We ran HSE06 on hexagonal close-packed ruthenium (remark: doubtful) and found that its average band velocity magnitude at E_F is 9.345 10⁵ m/s. When PtCu3 in Pmm2 is calculated with OFR2 (remark: doubtful), the average band velocity magnitude at E_F is 6.364 10⁵ m/s. When BaSrIrMg in R3m (-2.4% biaxial strain in the (0001) plane) is calculated with vdW-DF2 (remark: doubtful), the average band velocity magnitude at E_F is 3.618 10⁵ m/s. We ran r2SCAN on TiOsFeAl in F-43m (+3.6% biaxial strain in the (001) plane, other dimensions held) (remark: doubtful) and found that its average band velocity magnitude at E_F is 2.574 10⁵ m/s, its spin polarization near E_F is -52.58 %, its orbital part of the moment on the most strongly magnetic element is 0.106 μ_B and its strain energy E_s is 40.04 meV per atom.